Computed values

Hg4Zn2S3Se3 in P3m1, -0.75% (0001) biaxial strain by revPBE0 => calculated electronic band gap 1.10 eV